rev-vdW-DF2 run on GeBiInTe4 (R3m), sheet, 1 layer finished: average nearest-neighbor distance ⟨d_NN⟩ = 2.957 Å, thickness excluding van der Waals radii = 10.98 Å, cell length a = 4.264 Å
DFT-PBEsol run on δ-WN (P-6m2), (11-20) surface, 8.5 Å film finished: average nearest-neighbor distance ⟨d_NN⟩ = 2.123 Å, film thickness measured between the outermost atomic centers = 6.980 Å, shortest interatomic distance d_min = 2.086 Å
DFT-PBEsol run on Ti-Ni-Al compound TiNi3Al2 (P-3m1), (11-20) slab, 8.2 Å film finished: average nearest-neighbor distance ⟨d_NN⟩ = 2.437 Å, film thickness measured between the outermost atomic centers = 6.291 Å, shortest interatomic distance d_min = 2.373 Å
DFT-PBEsol run on Au-Cu compound AuCu (Pmmn), (100) slab, 7.0 Å film finished: average nearest-neighbor distance ⟨d_NN⟩ = 2.545 Å, film thickness measured between the outermost atomic centers = 5.663 Å, shortest interatomic distance d_min = 2.483 Å
DFT-PBE run on silver (Ag), (001) film, about 10 Å thick, with Cu for the outermost Ag finished: average nearest-neighbor distance ⟨d_NN⟩ = 2.723 Å, thickness excluding van der Waals radii = 7.543 Å, nearest-neighbor distance between a substituted site and the rest of the film = 2.671 Å
DFT-PBEsol run on Fe-Co compound FeCo2 (P-3m1), (11-20) slab, 4.9 Å film finished: average nearest-neighbor distance ⟨d_NN⟩ = 2.376 Å, film thickness measured between the outermost atomic centers = 3.726 Å, shortest interatomic distance d_min = 2.357 Å
DFT-r2SCAN run on GeSiO4 (C2), (001) slab, 6.3 Å film finished: average nearest-neighbor distance ⟨d_NN⟩ = 1.621 Å, film thickness measured between the outermost atomic centers = 5.886 Å, shortest interatomic distance d_min = 1.610 Å
DFT-PBE run on TiMoN (I-4m2), (100) surface, 4.2 Å film finished: average nearest-neighbor distance ⟨d_NN⟩ = 2.035 Å, film thickness measured between the outermost atomic centers = 2.901 Å, shortest interatomic distance d_min = 2.008 Å
DFT-PBEsol run on indium aluminum antimonide (In2Al3Sb5) (R3m), (11-20) slab, 8.9 Å film finished: average nearest-neighbor distance ⟨d_NN⟩ = 2.689 Å, film thickness measured between the outermost atomic centers = 7.643 Å, shortest interatomic distance d_min = 2.646 Å
DFT-PBE run on matlockite-type BaFCl (P4/nmm), (100) slab, 6.6 Å film finished: average nearest-neighbor distance ⟨d_NN⟩ = 2.749 Å, film thickness measured between the outermost atomic centers = 4.812 Å
DFT-PBE run on vanadium monoboride (VB), (001) film, about 9 Å thick, with W for the outermost V finished: average nearest-neighbor distance ⟨d_NN⟩ = 2.005 Å, thickness excluding van der Waals radii = 7.448 Å, nearest-neighbor distance between a substituted site and the rest of the film = 2.217 Å
PBE+D3(BJ) run on hafnium vanadium sulfide (Hf2VS6) (C2/m), sheet, 1 layer finished: average nearest-neighbor distance ⟨d_NN⟩ = 2.458 Å, thickness excluding van der Waals radii = 2.999 Å, cell length a = 3.497 Å, unit cell dimension b = 18.16 Å
DFT-PBE run on zirconium (Zr), (10-11) film, about 10 Å thick, with Y for the outermost Zr finished: average nearest-neighbor distance ⟨d_NN⟩ = 3.128 Å, thickness excluding van der Waals radii = 8.143 Å, nearest-neighbor distance between a substituted site and the rest of the film = 3.249 Å
DFT-PBEsol run on scandium indium nitride (Sc3In2N5) (C2/m), (100) slab, 13.8 Å film finished: average nearest-neighbor distance ⟨d_NN⟩ = 2.178 Å, film thickness measured between the outermost atomic centers = 12.66 Å, shortest interatomic distance d_min = 1.998 Å
DFT-PBEsol run on hafnium palladium silicide (HfPdSi) (Pnma), (001) slab, 15.0 Å film finished: average nearest-neighbor distance ⟨d_NN⟩ = 2.546 Å, film thickness measured between the outermost atomic centers = 13.62 Å, shortest interatomic distance d_min = 2.437 Å
DFT-PBEsol run on CuInO2 (P3m1), (11-20) surface, 5.1 Å film finished: average nearest-neighbor distance ⟨d_NN⟩ = 1.988 Å, film thickness measured between the outermost atomic centers = 3.615 Å, shortest interatomic distance d_min = 1.883 Å
DFT-PBEsol run on rutile zinc fluoride, (110) slab, 13.3 Å film finished: average nearest-neighbor distance ⟨d_NN⟩ = 1.991 Å, film thickness measured between the outermost atomic centers = 12.74 Å, shortest interatomic distance d_min = 1.932 Å
DFT-PBEsol run on zinc silicate-II, (110) slab, 12.4 Å film finished: average nearest-neighbor distance ⟨d_NN⟩ = 1.716 Å, film thickness measured between the outermost atomic centers = 12.04 Å, shortest interatomic distance d_min = 1.596 Å
DFT-PBEsol run on La-In compound LaIn3, (111) film, about 8 Å thick, with Pb for the outermost In finished: average nearest-neighbor distance ⟨d_NN⟩ = 3.283 Å, thickness excluding van der Waals radii = 5.699 Å
DFT-PBEsol run on orthorhombic platinum silicide (Pnma), (010) slab, 3.6 Å film finished: average nearest-neighbor distance ⟨d_NN⟩ = 2.426 Å, film thickness measured between the outermost atomic centers = 2.646 Å, shortest interatomic distance d_min = 2.426 Å
DFT-PBE run on tetragonal tungsten disilicide, (110) slab, 11.4 Å film finished: average nearest-neighbor distance ⟨d_NN⟩ = 2.549 Å, film thickness measured between the outermost atomic centers = 9.222 Å, shortest interatomic distance d_min = 2.511 Å
DFT-PBE run on Li-Au-Sn compound LiAuSn, (10-10) film, about 8 Å thick, with Mg for the outermost Sn finished: average nearest-neighbor distance ⟨d_NN⟩ = 2.793 Å, thickness excluding van der Waals radii = 7.028 Å, nearest-neighbor distance between a substituted site and the rest of the film = 2.681 Å
DFT-PBEsol run on MgGeTi2O6, sheet finished: average nearest-neighbor distance ⟨d_NN⟩ = 1.927 Å, thickness excluding van der Waals radii = 3.146 Å, cell length a = 5.135 Å, average distance d_avg from Ge to the 3 nearest atoms = 1.964 Å, average distance d_avg from Mg to the 3 nearest atoms = 1.959 Å
DFT-PBEsol run on Pd-Au compound PdAu, (110) film, about 10 Å thick ({100} on the underlying cubic axes), with Pt for the outermost Au finished: average nearest-neighbor distance ⟨d_NN⟩ = 2.748 Å, thickness excluding van der Waals radii = 7.912 Å, nearest-neighbor distance between a substituted site and the rest of the film = 2.709 Å
DFT-PBE run on HfZrSi2 (P21/m), (100) surface, 10.6 Å film finished: average nearest-neighbor distance ⟨d_NN⟩ = 2.623 Å, film thickness measured between the outermost atomic centers = 9.097 Å, shortest interatomic distance d_min = 2.469 Å
DFT (LDA) run on barium zinc arsenide (BaZn2As2) (Pnma), (010) slab, 6.3 Å film finished: average nearest-neighbor distance ⟨d_NN⟩ = 2.571 Å, film thickness measured between the outermost atomic centers = 4.498 Å, shortest interatomic distance d_min = 2.389 Å
DFT-PBE run on LaSO (Cmce), (110) slab, 10.9 Å film finished: average nearest-neighbor distance ⟨d_NN⟩ = 2.231 Å, film thickness measured between the outermost atomic centers = 9.952 Å, shortest interatomic distance d_min = 2.115 Å
DFT-PBEsol run on Ag-In compound Ag2In3 (P-3m1), (0001) slab, 11.7 Å film finished: average nearest-neighbor distance ⟨d_NN⟩ = 2.861 Å, film thickness measured between the outermost atomic centers = 9.991 Å, shortest interatomic distance d_min = 2.843 Å
DFT-PBEsol run on Pb2TeS (R-3m), (11-20) slab, 4.4 Å film finished: average nearest-neighbor distance ⟨d_NN⟩ = 2.778 Å, film thickness measured between the outermost atomic centers = 2.300 Å, shortest interatomic distance d_min = 2.696 Å
DFT-r2SCAN run on Cu-Al compound CuAl (R-3m), (11-20) slab, 5.5 Å film finished: average nearest-neighbor distance ⟨d_NN⟩ = 2.476 Å, film thickness measured between the outermost atomic centers = 4.019 Å, shortest interatomic distance d_min = 2.441 Å
DFT-PBE run on Hf-Ga compound HfGa (P-6m2), (11-20) slab, 9.4 Å film finished: average nearest-neighbor distance ⟨d_NN⟩ = 2.840 Å, film thickness measured between the outermost atomic centers = 7.652 Å, shortest interatomic distance d_min = 2.792 Å
PBE+D3(BJ) run on BiSbTe3 (C2/m), sheet, 1 layer finished: average nearest-neighbor distance ⟨d_NN⟩ = 3.038 Å, thickness excluding van der Waals radii = 7.537 Å, cell length a = 4.290 Å, unit cell dimension b = 7.453 Å